| compound | system | theory | remark | reaction energy of the ligand's uptake [eV] |
|---|---|---|---|---|
| fluorinated α-Al2O3 (0001) surface with an F coverage of 15.3 nm⁻² | reaction AlBr* + F* + SiBr4(g) → AlBr2* + SiFBr3(g) at a top Al atom (originally bonded to 3 O and 3 F), surface area of 1.37 nm² per cell | ωB97M-V//r2SCAN+rVV10 | not checked against measurements; a state may be metastable | 1.14 |